{"compound": "2H-WSe2", "space_group": "P63/mmc", "system": "interstitial As", "method": "HSE", "remark": "a charge may not be stable; a lower state may be missing; may be too deep; a less sure level; this method missed its lab check", "transition level above valence band (+2/0) [eV]": 0.06, "transition level below conduction band (+2/0) [eV]": 1.45}
{"compound": "dissociative electron capture by gaseous GeH2Br2 to give GeHBr2 + H⁻", "method": "B2GP-PLYP-D3(BJ)//ωB97X-D3(BJ)", "remark": "not checked against measurements", "thermochemical threshold energy at 0 K [eV]": 2.75}
{"compound": "the gas-phase dissociation GaMe2(O2CH) → GaMe2 + O2CH", "method": "CCSD(T)//ωB97X-D3(BJ)", "remark": "not checked against measurements", "bond dissociation energy at 0 K [eV]": 5.29}
{"compound": "gaseous Se(OMe)", "system": "name: methoxoselenium", "method": "B2GP-PLYP-D3(BJ)//ωB97X-D3(BJ)", "remark": "not checked against measurements", "vertical ionization energy [eV]": 8.82, "adiabatic ionization energy [eV]": 8.65, "vertical electron affinity [eV]": 1.56, "adiabatic electron affinity [eV]": 1.77, "anion vertical detachment energy [eV]": 1.89}
{"compound": "the aqueous conversion of [GeF2(OH)2(H2O)2] (octahedral, singlet) to [GeF2(OH)2] (tetrahedral, singlet)", "system": "balanced by liquid water", "method": "LC-ωPBE-D3(BJ)/SMD//B3LYP-D4 with no outer waters", "remark": "not checked against measurements", "standard Gibbs energy change at 25 °C [kJ/mol]": -23.7}
{"compound": "orthorhombic Pbca (antipolar) HfO2 doped with Al at a 6.25% cation-site fraction and O-deficient through 1.56% compensating and 1.56% uncompensated O-site vacancies", "system": "no applied stress, one SQS realization with cell contents Hf30Al2O62", "method": "r2SCAN+rVV10", "remark": "not checked against measurements", "energy relative to the polar Pca21 phase [meV per formula unit]": 12.0}
{"compound": "Si–N bond cleavage in the silicon nitride cluster model SiF3-N(SiH3)2 by HF with H3PO4 in aqueous solution", "system": "3 more waters included explicitly, 1 mol dm⁻³ etchant with its components already associated, proceeds associatively", "method": "ωB97M-V/C-PCM//B3LYP-D4", "remark": "this method missed its lab check", "Gibbs energy of the reactant complex relative to the separated reactants (25 °C) [kJ/mol]": 40.0, "Gibbs energy of the first transition state relative to the separated reactants (Si-F forms and H transfer, 25 °C) [kJ/mol]": 41.9, "Gibbs energy of the first intermediate relative to the separated reactants (adduct, 25 °C) [kJ/mol]": 21.6, "Gibbs energy of the second transition state relative to the separated reactants (2 H transfers, 25 °C) [kJ/mol]": 43.0, "Gibbs energy of the second intermediate relative to the separated reactants (adduct, 25 °C) [kJ/mol]": 15.1, "Gibbs energy of the third transition state relative to the separated reactants (Si-O forms, 25 °C) [kJ/mol]": 20.2}
{"compound": "amorphous Al2O3 with 7.2 OH per nm²", "system": "reaction O-H* + Ta(NMe2)5 → O-Ta(NMe2)4* + HNMe2 (Ta(NMe2)5 = pentakis(dimethylamido)tantalum), 1.11 nm² cell", "method": "rev-vdW-DF2//r2SCAN+rVV10", "remark": "r2SCAN+rVV10 missed its lab check on barriers; crowded by its periodic images; includes a rearrangement of the surface; one patch of a glass that a learned potential made; other bonds change too; the slab has a lower form", "activation barrier (from the adsorbed state) [eV]": 0.29}
{"compound": "amorphous indium-gallium oxide (1:5 In:Ga)", "system": "O atom (bonded to 2 In and 2 Ga; 2.68 Å from the defect) at an O vacancy holding one H (charge +1; as H on metal; the missing O was bonded to 1 In and 2 Ga; nearest metals Ga at 1.8 Å, In at 2.2 Å, Ga at 2.3 Å, Ga at 3.4 Å and Ga at 3.7 Å)", "method": "r²SCAN", "remark": "such values missed their lab check; a learned potential made the glass", "quadrupole coupling C_Q of ¹⁷O [MHz]": -3.24, "field-gradient asymmetry η": 0.83}
{"compound": "SiOH adsorbate on Ru(10-11)", "method": "rev-vdW-DF2", "shortest bond from adsorbate Si to surface Ru [Å]": 2.43, "O-H bond length within the adsorbate [Å]": 0.97, "O-Si bond length within the adsorbate [Å]": 1.65}
{"compound": "InGaZnO4 in the amorphous state", "system": "O atom (bonded to 1 In and 2 Ga; 3.39 Å from the defect) at interstitial H (charge -1; as a hydroxyl; nearest metals Ga at 2.2 Å, Ga at 2.5 Å, Ga at 2.7 Å, Zn at 2.8 Å and In at 3.0 Å)", "method": "r²SCAN", "remark": "not checked against measurements; a learned potential made the glass; metals trap two of the electrons, and in HSE06 such forms are almost never as stable as charge +1; includes a lasting rearrangement of the glass; without the cell's charged background, about 0.2 eV higher per unit of positive charge; with the core hole its sign may differ", "initial-state O 1s binding-energy shift (relative to its element's mean in the defect-free film) [eV]": -0.76, "initial-state O 1s binding-energy shift (relative to the same atom without the defect) [eV]": -0.96}
{"compound": "free pair of neutral potassium and iridium atoms", "system": "lowest electronic state found, unrestricted calculation", "method": "scalar-relativistic r2SCAN", "net number of unpaired spins (2.2 Å apart)": 2}
{"compound": "(Nb, N)-codoped Pbcn HfO2 with 12.5% of the cations replaced by Nb and 6.25% of the anions by N", "system": "no applied stress, one SQS realization with cell contents Hf28Nb4O60N4", "method": "HSE06 on r2SCAN+rVV10 geometries", "remark": "not checked against measurements", "highest filled level relative to the polar Pca21 phase's (aligned at the anions) [eV]": -0.15, "lowest empty level relative to the polar Pca21 phase's (aligned at the anions) [eV]": 0.40}
{"compound": "second transition state for cleavage of the Ge–Si bond in the SiGe cluster model Ge(SiH3)(OH)2-SiH3 by NH2O⁻ in water", "system": "3 further explicit waters, etchant at 1 mol/L, associative path; at this point: Ge-Si breaks", "method": "ωB97M-V/SMD//B3LYP-D4", "Ge-Si Wiberg bond order (bond to the leaving group)": 0.10, "intrinsic atomic orbital charge on the central Ge [e]": 1.25, "intrinsic atomic orbital charge on the leaving Si [e]": -0.29}
{"compound": "rearranged TaF5(CO)⁺ → TaF4(CO)⁺ + F (gas phase)", "method": "ωB97M-V//ωB97X-D3(BJ)", "remark": "not checked against measurements", "dissociation energy at 0 K [eV]": 1.73}
{"compound": "clean Mo(110)", "system": "reaction C6H9* + H2O → hexyne + OH* at a full inhibitor layer of 3-hexyne (bound by hexyne → C6H9* + ½ H2; 3.3 per nm²), 1.54 nm² of surface per supercell", "method": "r2SCAN+rVV10", "remark": "this method missed its lab check on layers' densities and losses", "activation barrier (from the adsorbed state) [eV]": 0.49, "transition-state energy (relative to the separated reactants) [eV]": -0.03, "reaction energy (from the separated reactants to the adsorbed products) [eV]": -1.09, "reaction energy (from the separated reactants to the separated products) [eV]": 1.12, "desorption energy of the gaseous product [eV]": 2.21}